Calculations on Ag_Ni in δ-Ni2Si(100) (Ni-terminated, 0.7 Å below the surface) (b < a < c setting, Ag relaxes off-site) with BEEF-vdW on rescaled rev-vdW-DF2 geometries (remark: the same calculation in rev-vdW-DF2 missed its lab check on pure metals; the clean slab may be magnetic) yield a substitution energy (Ag taken from solid Ag, Ni returned to ferromagnetic solid Ni) of 0.74 eV.
With r²SCAN+rVV10 on rescaled rev-vdW-DF2 geometries, we obtain for C in place of one Ru atom in the top plane of the Al/Ru-terminated RuAl(110) surface (C relaxes off the site) (remark: the same calculation in rev-vdW-DF2 missed its lab check on pure metals; the slab may have a lower magnetic state) a substitution energy (C taken from gaseous CH4 minus 2 H2, Ru returned to solid Ru) of 2.62 eV and a segregation energy (from the like site 4.2 Å deep, negative if this site is favored) of -1.72 eV.
With r²SCAN+rVV10 on rescaled rev-vdW-DF2 geometries, we obtain for H in place of one Si atom 0.3 Å below the Ni/Si-terminated NiSi(111) surface (axes b < a < c, H sits at the side of the vacancy, whose formation is included) (remark: the same calculation in rev-vdW-DF2 missed its lab check on pure metals) a substitution energy (H taken from gaseous ½ H2, Si returned to solid Si) of 0.94 eV and a segregation energy (from the like site 4.9 Å deep, negative if this site is favored) of -0.68 eV.
With RPBE on rescaled rev-vdW-DF2 geometries, we obtain for I in place of one Si atom 5.4 Å below the Si-terminated C49-TiSi2(021) surface (axes a < c < b) (remark: the same calculation in rev-vdW-DF2 missed its lab check on pure metals; the real surface would probably be partly covered by its own adatoms) a substitution energy (I taken from gaseous HI minus ½ H2, Si returned to solid Si) of 3.98 eV.
Calculations on In substituting for one Rh atom at a depth of 1.8 Å in Rh(100) with BEEF-vdW on rescaled rev-vdW-DF2 geometries (remark: the same calculation in rev-vdW-DF2 missed its lab check on pure metals) yield a substitution energy (In taken from gaseous InH3 minus 3/2 H2, Rh returned to solid Rh) of -2.34 eV and a segregation energy (from the like site 3.7 Å deep, negative if this site is favored) of -0.09 eV.
With rev-vdW-DF2, we obtain for Br substituting for one Cu atom at a depth of 1.8 Å in Cu(100) (remark: this method missed its lab check on pure metals; metastable, as the impurity lies over 1 eV lower away from the site) a substitution energy (Br taken from gaseous HBr minus ½ H2, Cu returned to solid Cu) of 2.18 eV and a segregation energy (from the like site 5.4 Å deep, negative if this site is favored) of 0.11 eV.
With r²SCAN+rVV10 on rescaled rev-vdW-DF2 geometries, we obtain for Zn in place of one Si atom in the top plane of the Si-terminated tetragonal MoSi2(112) surface (remark: the same calculation in rev-vdW-DF2 missed its lab check on pure metals) a substitution energy (Zn taken from solid Zn, Si returned to solid Si) of 0.15 eV and a segregation energy (from the like site 4.4 Å deep, negative if this site is favored) of -1.03 eV.
Calculations on In_Ru in the outermost atomic layer of Ru(10-10) with r²SCAN+rVV10 on rescaled rev-vdW-DF2 geometries (remark: the same calculation in rev-vdW-DF2 missed its lab check on pure metals) yield a substitution energy (In taken from gaseous InH3 minus 3/2 H2, Ru returned to solid Ru) of -3.63 eV and a segregation energy (from the like site 4.6 Å deep, negative if this site is favored) of -2.56 eV.
With BEEF-vdW on rescaled rev-vdW-DF2 geometries, we obtain for Cu in place of one Si atom 1.5 Å below the Si-terminated CoSi2(111) surface (Cu relaxes off the site) (remark: the same calculation in rev-vdW-DF2 missed its lab check on pure metals; the thin clean slab is slightly more stable with its upper planes slid) a substitution energy (Cu taken from solid Cu, Si returned to solid Si) of 1.01 eV and a segregation energy (from the like site 6.1 Å deep, negative if this site is favored) of -0.23 eV.
With r²SCAN+rVV10 on rescaled rev-vdW-DF2 geometries, we obtain for O substituting for one Ir atom at a depth of 2.2 Å in Ir(111) (off-site relaxation of O) (remark: the same calculation in rev-vdW-DF2 missed its lab check on pure metals) a substitution energy (O taken from gaseous H2O minus H2, Ir returned to solid Ir) of 3.72 eV and a segregation energy (from the like site 4.4 Å deep, negative if this site is favored) of -0.51 eV.
With RPBE on r²SCAN geometries, we obtain for substitutional ruthenium on an zirconium site in a-Zr41Si11N48 (site-averaged) (remark: not checked against measurements; a learned potential made the glass) a substitution energy (against bulk Ru and bulk Zr) of 3.76 eV.
Calculations on As in place of one W atom 3.1 Å below the Si-terminated tetragonal WSi2(112) surface (As relaxes off the site) with rev-vdW-DF2 (remark: this method missed its lab check on pure metals; metastable, as a structure with a displaced host atom lies lower) yield a substitution energy (As taken from gaseous AsH3 minus 3/2 H2, W returned to solid W) of 2.61 eV and a segregation energy (from the like site 5.1 Å deep, negative if this site is favored) of -0.74 eV.